DFT results

PBEsol+DMFT predicts that Cr₅Ir [P4/mmm, tetragonal] (external pressure of 8 GPa) has a largest screened d-shell local moment in the paramagnetic phase of 0.388 Bohr magnetons, a maximum short-time (τ = 0) d-shell moment of 1.994 Bohr magnetons and a QP mass enhancement of 1.286.
PBEsol+DMFT predicts that MnGeBr4 [C2/m] has a largest screened d-shell local moment in the paramagnetic phase of 4.870 Bohr magnetons and a maximum short-time (τ = 0) d-shell moment of 4.883 Bohr magnetons.
PBEsol+DMFT predicts that Fe₅Zn [Cmmm, orthorhombic] has a largest screened d-shell local moment in the paramagnetic phase of 2.001 Bohr magnetons and a maximum short-time (τ = 0) d-shell moment of 2.425 Bohr magnetons.
PBEsol+DMFT predicts that MnN₂O₂ [P3̄m1, trigonal] has a largest screened d-shell local moment in the paramagnetic phase of 2.977 Bohr magnetons and a maximum short-time (τ = 0) d-shell moment of 3.176 Bohr magnetons.
PBEsol+DMFT gives Br₆KMo [R3̄m, rhombohedral] a largest screened d-shell local moment in the paramagnetic phase of 1.002 Bohr magnetons, a maximum short-time (τ = 0) d-shell moment of 1.909 Bohr magnetons and a QP mass enhancement of 1.774.
PBEsol+DMFT predicts that Cr₃Hf₂N₇Ti₂ [R3m, rhombohedral] (external pressure of 6 GPa) has a largest screened d-shell local moment in the paramagnetic phase of 1.852 Bohr magnetons and a maximum short-time (τ = 0) d-shell moment of 2.404 Bohr magnetons.
PBEsol+DMFT gives Al₃Co₄Ru [P4mm, tetragonal] a largest screened d-shell local moment in the paramagnetic phase of 1.054 Bohr magnetons, a maximum short-time (τ = 0) d-shell moment of 1.685 Bohr magnetons and a QP mass enhancement of 2.847.
PBEsol+DMFT predicts that MoZn5 [P-62m] has a largest screened d-shell local moment in the paramagnetic phase of 0.421 Bohr magnetons, a maximum short-time (τ = 0) d-shell moment of 1.858 Bohr magnetons and a QP mass enhancement of 1.261.
PBEsol+DMFT predicts that Ni4CoAl5 [P4/mmm] has a largest screened d-shell local moment in the paramagnetic phase of 0.207 Bohr magnetons, a maximum short-time (τ = 0) d-shell moment of 1.312 Bohr magnetons and a QP mass enhancement of 1.220.
PBEsol+DMFT predicts that Ni2SSe [P-4m2] (on the lattice of Pt2SSe) has a largest screened d-shell local moment in the paramagnetic phase of 0.668 Bohr magnetons, a maximum short-time (τ = 0) d-shell moment of 1.111 Bohr magnetons and a QP mass enhancement of 3.312.
PBEsol+DMFT predicts that MnRu2Al3 [P4/mmm] (on the lattice of MnFe2Al3) has a largest screened d-shell local moment in the paramagnetic phase of 2.039 Bohr magnetons and a maximum short-time (τ = 0) d-shell moment of 2.604 Bohr magnetons.
PBEsol+DMFT predicts that GeMoO₂ [P3m1, trigonal] (constrained to the MoSnO₂ lattice) has a largest screened d-shell local moment in the paramagnetic phase of 0.219 Bohr magnetons, a maximum short-time (τ = 0) d-shell moment of 1.698 Bohr magnetons and a QP mass enhancement of 1.217.
PBEsol+DMFT predicts that CrNi [P4/mmm, tetragonal] (constrained to the CrPt lattice) has a largest screened d-shell local moment in the paramagnetic phase of 3.923 Bohr magnetons and a maximum short-time (τ = 0) d-shell moment of 4.088 Bohr magnetons.
PBEsol+DMFT predicts that CoCu₂S₃ [Pmmn, orthorhombic] (+1% [001] uniaxial strain, lateral dimensions fixed) has a largest screened d-shell local moment in the paramagnetic phase of 0.282 Bohr magnetons, a maximum short-time (τ = 0) d-shell moment of 1.536 Bohr magnetons and a QP mass enhancement of 1.270.
PBEsol+DMFT predicts that F₆NiTa [Fm3̄m, cubic] (remark: doubtful: the run may have ended in a false, metastable or unconverged electronic or spin state) has a largest screened d-shell local moment in the paramagnetic phase of 1.956 Bohr magnetons and a maximum short-time (τ = 0) d-shell moment of 1.971 Bohr magnetons.
PBEsol+DMFT gives AgMnS₄Ti [Imma, orthorhombic] (biaxially strained by -1.5% in the (001) plane) a largest screened d-shell local moment in the paramagnetic phase of 3.839 Bohr magnetons and a maximum short-time (τ = 0) d-shell moment of 3.966 Bohr magnetons.
PBEsol+DMFT predicts that MoNbSi [Pnma, orthorhombic] (external pressure of 15 GPa) has a largest screened d-shell local moment in the paramagnetic phase of 0.093 Bohr magnetons, a maximum short-time (τ = 0) d-shell moment of 1.716 Bohr magnetons and a QP mass enhancement of 1.105.
PBEsol+DMFT gives Pt₆TiY [P4/mmm, tetragonal] a largest screened d-shell local moment in the paramagnetic phase of 0.035 Bohr magnetons, a maximum short-time (τ = 0) d-shell moment of 1.558 Bohr magnetons and a QP mass enhancement of 1.006.
PBEsol+DMFT predicts that Ti2MnIr2PdAl2 [P-4m2] has a largest screened d-shell local moment in the paramagnetic phase of 0.189 Bohr magnetons, a maximum short-time (τ = 0) d-shell moment of 1.851 Bohr magnetons and a QP mass enhancement of 1.139.
PBEsol+DMFT gives BCr₂ [I4/mcm, tetragonal] (+1% strain applied along the [001] axis) a largest screened d-shell local moment in the paramagnetic phase of 0.211 Bohr magnetons, a maximum short-time (τ = 0) d-shell moment of 1.914 Bohr magnetons and a QP mass enhancement of 1.249.
PBEsol+DMFT gives Cu3Au-type GeMn₃ (+1.6% (111) biaxial strain, out-of-plane dimension fixed) a largest screened d-shell local moment in the paramagnetic phase of 3.024 Bohr magnetons and a maximum short-time (τ = 0) d-shell moment of 3.327 Bohr magnetons.
PBEsol+DMFT predicts that HfSSe₂TeTi [Pm, monoclinic] (shear strain of +4.5% between the [001] and [010] directions) has a largest screened d-shell local moment in the paramagnetic phase of 0.057 Bohr magnetons, a maximum short-time (τ = 0) d-shell moment of 1.486 Bohr magnetons and a QP mass enhancement of 1.083.
PBEsol+DMFT gives Ta3V2Al6 [Cmmm] a largest screened d-shell local moment in the paramagnetic phase of 0.474 Bohr magnetons, a maximum short-time (τ = 0) d-shell moment of 1.988 Bohr magnetons and a QP mass enhancement of 1.271.
PBEsol+DMFT gives Ba₂MnO₃ [P3̄m1, trigonal] a largest screened d-shell local moment in the paramagnetic phase of 4.886 Bohr magnetons and a maximum short-time (τ = 0) d-shell moment of 4.897 Bohr magnetons.
PBEsol+DMFT gives CoCu₄Ru₃ [Amm2, orthorhombic] a largest screened d-shell local moment in the paramagnetic phase of 0.468 Bohr magnetons, a maximum short-time (τ = 0) d-shell moment of 1.563 Bohr magnetons and a QP mass enhancement of 1.383.
PBEsol+DMFT gives half-Heusler GePtTi (biaxially strained by +1.2% in the (110) plane) a largest screened d-shell local moment in the paramagnetic phase of 0.054 Bohr magnetons and a maximum short-time (τ = 0) d-shell moment of 1.573 Bohr magnetons.
PBEsol+DMFT predicts that Al₄Co₃Cu [P3m1, trigonal] has a largest screened d-shell local moment in the paramagnetic phase of 0.619 Bohr magnetons, a maximum short-time (τ = 0) d-shell moment of 1.540 Bohr magnetons and a QP mass enhancement of 1.858.
PBEsol+DMFT predicts that Mn₃NbZn₈ [P3m1, trigonal] (external pressure of 15 GPa) has a largest screened d-shell local moment in the paramagnetic phase of 3.304 Bohr magnetons and a maximum short-time (τ = 0) d-shell moment of 3.471 Bohr magnetons.
PBEsol+DMFT predicts that CoFe2Se4 [C2/m] has a largest screened d-shell local moment in the paramagnetic phase of 0.826 Bohr magnetons, a maximum short-time (τ = 0) d-shell moment of 1.886 Bohr magnetons and a QP mass enhancement of 1.855.
PBEsol+DMFT predicts that Mn₁₂Si₅ [R32, rhombohedral] has a largest screened d-shell local moment in the paramagnetic phase of 2.938 Bohr magnetons and a maximum short-time (τ = 0) d-shell moment of 3.263 Bohr magnetons.
PBEsol+DMFT predicts that AuF₆Rb₂Rh [Fm3̄m, cubic] (constrained to the Rb₂AgRhF₆ lattice) has a largest screened d-shell local moment in the paramagnetic phase of 0.000 Bohr magnetons and a maximum short-time (τ = 0) d-shell moment of 0.830 Bohr magnetons.
PBEsol+DMFT predicts that Mo₂NbSe₄Te₂ [P3m1, trigonal] has a largest screened d-shell local moment in the paramagnetic phase of 0.269 Bohr magnetons, a maximum short-time (τ = 0) d-shell moment of 1.777 Bohr magnetons and a QP mass enhancement of 1.163.